{"formula": "Sn2S3Se", "sg": "P-1", "case": "-0.8% biaxial strain parallel to (100)", "xc": "PBE0", "calculated minimum vertical band gap [eV]": 2.349}
{"formula": "Y2Ru4Ge2AsP", "sg": "Amm2", "xc": "PET-OMAD-S (machine-learned potential)", "ΔE_f [eV per atom]": -0.83}
{"formula": "SnGe", "sg": "P3m1", "case": "-0.75% biaxial strain parallel to (11-20)", "xc": "MACE-MPA-0+D3(BJ) (machine-learned potential)", "min. optical phonon freq. at Γ (imag. as negative) [cm-1]": 35.51}
{"formula": "BeCu2SnSeS3", "sg": "P1", "case": "at 5 GPa", "xc": "r²SCAN", "min. optical phonon freq. at Γ (imag. as negative) [cm-1]": 71.03}